DFT results

## As1 N3 Sc4 [Pm-3m]
DFT (PBEsol) results
remark: doubtful: the cell and its end members may not have kept one structure
E_mix (ref. ScN and ScAs, both Fm-3m): 488.8 meV atom⁻¹